First-principles data

Mg4SnSe5 [Immm, orthorhombic]
functional: GGA-PBEsol
mean atomic volume: 21.7 A^3/atom

Ge3Si7 [R3m, rhombohedral]
functional: GGA-PBEsol
mean atomic volume: 20.8 A^3/atom

Mg3CdO4 [Cmmm, orthorhombic], at 10 GPa
functional: AM05
mean atomic volume: 9.9 A^3/atom

Na2In2S3Te [C2]
functional: r²SCAN
mean atomic volume: 28.9 A^3/atom

ZnBi2ZrO6 [R3, rhombohedral]
functional: SevenNet-0 (machine-learned potential)
mean atomic volume: 14.2 A^3/atom

Zr4V3CrGe4 [C2/m, monoclinic], at 5 GPa
functional: optPBE-vdW
mean atomic volume: 16.4 A^3/atom

HfZrSe3Te [P3m1, trigonal]
functional: rev-vdW-DF2
mean atomic volume: 26.5 A^3/atom

Au5Ag [Cmmm, orthorhombic], uniaxial strain ε = +0.5% along [010]
functional: EAM (force field)
mean atomic volume: 16.9 A^3/atom